Computed values

silicon-doped wurtzite Zn0.67Mg0.33O (2.08% of the cation sites) with 2.08% compensating cation vacancies, stress-free, one quasi-random Zn30Mg16SiO48 cell by PBEsol (remark: not checked against measurements) -> square of the thickness-mode electromechanical coupling factor kt 12.0 %
HfSiO4 (I41/amd), Al on Si's site next to a vacancy of O, charge +1 by r2SCAN -> O Bader charge (one atom, 1.7 Å from the defect center) -1.46 e, O Bader charge averaged over 2 atoms located 1.9 Å from the center of the defect -1.42 e, Hf Bader charge (one atom, 2.8 Å from the defect center) 2.73 e, O Bader charge averaged over 2 atoms located 3.0 Å from the center of the defect -1.48 e, O Bader charge (one atom, 3.2 Å from the defect center) -1.59 e, Hf Bader charge (one atom, 3.3 Å from the defect center) 2.71 e
reaction Ir(EtCp)(CO)2* → Ir(EtCp)(CO)* + CO* on Ir(111) precovered with 5.6 NH per nm², 1.61 nm² cell by harmonic transition-state theory on rev-vdW-DF2 (remark: this method missed its lab check on clean surfaces' barriers; the layer has a lower arrangement that the search missed; the barrier may be too high, as the path starts above the reactants' lowest state; the layer rearranges into a higher form than its reference, and a lower one may exist; the search may have missed a lower arrangement of the layer; may be too fast, as any rise to the separated fragments isn't counted) -> log10 of the reactive sticking probability at 300 °C, assuming no blocking by the layer 0.0
amorphous Ga-Zn oxide (Ga:Zn = 1:5), Zn atom (bonded to 4 O at 1.93 to 2.01 Å), defect-free, quenched sample 5 by r2SCAN (remark: such values missed their lab check; a learned potential made the glass) -> nuclear quadrupole coupling constant C_Q of ⁶⁷Zn 19.2 MHz, quadrupolar asymmetry 0.85
amorphous indium gallium zinc oxide with an atomic ratio of In:Ga:Zn = 1:4:1, O atom (bonded to 3 Ga at 1.85 to 1.91 Å), defect-free, quenched sample 6 by HSE06 on r2SCAN geometries (remark: such values missed their lab check; a learned potential made the glass) -> nuclear quadrupole coupling constant C_Q of ¹⁷O 7.26 MHz
Si2N2O (Cmc2_1), oxygen–silicon divacancy, in its lowest form at each charge by HSE06 (remark: the spin is unsure; the supercell may bias an open shell's anisotropy; not checked against measurements) -> change in defect formation energy at -1.5% volumetric strain under hydrostatic deformation, charge state 0 25 meV, change in defect formation energy at +1.5% volumetric strain under hydrostatic deformation, charge state 0 -55 meV, strain-induced shift in formation energy under -2% in-plane biaxial strain on (001), charge state q = 0 -116 meV, strain-induced shift in formation energy under +2% in-plane biaxial strain on (001), charge state q = 0 -220 meV, formation energy relative to the unstrained crystal at -1% strain under [100] uniaxial stress, defect charge 0 -29 meV, formation energy relative to the unstrained crystal at +1% strain under [100] uniaxial stress, defect charge 0 -1 meV
α-cristobalite SiO2(101) with 4.9 single silanols per nm², band of the rock of CH3 bonded to C (the 3rd highest in wavenumber of 3 such; one mode per cell) at the reacting site after the step O-H* + Mo(NtBu)2(NMe2)2 → O-Mo(NtBu)2(NMe2)* + HNMe2, 1.6 nm² cell by r2SCAN+rVV10 (remark: the product may have lower forms; less sure, as it couples to atoms that were held) -> relative contribution of the named vibration to the band 15 %
As2Se3 with an amorphous structure, reaction As-Se + HCl → As-Cl + H-Se of one molecule with one As-Se bond, at one 2.4 Å bond picked as typical, with the attacked As bonded to 3 Se, and the leaving Se to 1 Se and 1 As at an angle of 97° to the bond by PBE0-D3(BJ) on r2SCAN+rVV10 geometries (remark: barely checked against measurements; a learned potential made the glass; other bonds change too; probably about 0.2 eV too low, to judge by coupled cluster on molecules; the highest of 2 saddles) -> activation barrier ΔE‡ referenced to the molecule's most stable precursor state at the bond 1.48 eV
monoclinic ZrO2 (P2_1/c), fluorine atom occupying an oxygen lattice site neighboring a strontium atom occupying a zirconium lattice site, charge 0, spin 1/2, on the O site with 3 Zr at a mean 2.09 Å, about C1 symmetry, nucleus: Zr with 7 O at 2.04 to 2.31 Å, 3.94 Å from the atom with the most spin by PBEsol on HSE06 geometries (remark: this charge is never the stable one) -> N↑ − N↓ in the atom's Voronoi cell 0.008 electrons
antiferrodistortive TiSrO3, aluminum atom occupying a titanium lattice site, net spin 1 μB at charge 0 and 0 μB at charge -1 by HSE06 (remark: one charge is never the lowest (negative U); depends on the cell's size; may include a distortion of the host itself) -> mass-weighted structural difference ΔQ = (Σ mi ΔR_i²)^½ between charge states 0 and -1 2.65 amu^½ Å, maximum atomic displacement between charge states 0 and -1 0.15 Å
monoclinic HfO2 (P2_1/c), strontium atom occupying a hafnium lattice site neighboring interstitial copper, charge +1, atom: O with 1 Cu at 1.83 Å, 2 Hf at 2.07 to 2.25 Å and 1 Sr at 2.37 Å, 1.8 Å from the defect by r2SCAN ΔSCF (remark: such values missed their lab check) -> O 1s binding energy shift with respect to the corresponding site in the pristine bulk 0.57 eV, O 1s core-level binding energy shift relative to the average over O sites in the perfect crystal 0.33 eV, initial-state contribution to the O 1s core-level shift relative to the same site in the perfect crystal 1.08 eV, core-hole screening component of the oxygen 1s XPS chemical shift vs. the same crystallographic site in the defect-free crystal -0.51 eV
gaseous V2F10 in the saturated vapor over solid VF5, chain structure, space group Pnma, 8 formula units per primitive cell by r2SCAN-D4//rev-vdW-DF2 (remark: the same calculation in rev-vdW-DF2 missed its lab check on differences between like compounds; melting and decomposition are ignored) -> equilibrium mole fraction at the temperature corresponding to a vapor pressure of 1 mmHg 0.0029
wurtzite ZnO (P63mc), Ag on Zn's site next to N on O's site, charge +2, C1 but nearly Cs symmetry by RPBE at r2SCAN's lattice -> nitrogen–oxygen bond distance in the defect center 1.258 Å
reaction AlH3(N(CH3)3)* → AlH2(N(CH3)3)* + H* on Al/Sc-terminated Al3Sc(111) precovered with 3.0 (Cp) per nm², 2.03 nm² cell by optB88-vdW//rev-vdW-DF2 (remark: the same calculation in rev-vdW-DF2 missed its lab check on clean surfaces' barriers; the surface itself rearranges; may include a further rebuilding of the surface; no saddle, as the path falls straight to the products) -> Ea along the proposed path (from the adsorbed reactant) 0.08 eV, apparent barrier along the proposed path, referenced to the gas-phase reactant -1.31 eV
amorphous indium gallium zinc oxide with an atomic ratio of In:Ga:Zn = 1:1:4, O atom (bonded to 1 In and 3 Zn; 2.98 Å from the defect) at an O vacancy (charge 0; the missing O was bonded to 1 In and 3 Zn; nearest metals Zn at 1.5 Å, Zn at 1.6 Å, Zn at 1.6 Å, In at 2.4 Å and Zn at 3.6 Å) by r2SCAN (remark: not checked against measurements; a learned potential made the glass; with the core hole its sign may differ) -> initial-state O 1s core-level binding energy shift relative to the O average in the defect-free film 0.10 eV, initial-state oxygen 1s core-electron binding energy minus that of the same atom without the defect -0.09 eV
amorphous indium-gallium oxide (1:5 In:Ga), Ga atom (neighbours O at 1.85, 1.87, 1.88 and 1.88 Å; nearest metal Ga at 2.98 Å; 5.17 Å from the defect) at an O vacancy with one H 2.8 Å away (charge 0; as H on metal; the missing O was bonded to 1 In and 2 Ga; the metals nearest to the vacant site are Ga at 2.1 Å, In at 2.2 Å, Ga at 2.6 Å, In at 2.8 Å and Ga at 3.2 Å) by LAK on r2SCAN geometries (remark: a learned potential made the glass; this form is never the stable one in HSE06) -> local s spin magnetization inside the PAW sphere 0.003 electrons, atomic p spin population (PAW sphere) 0.002 electrons, nd↑ − nd↓ in the atom's PAW sphere 0.001 electrons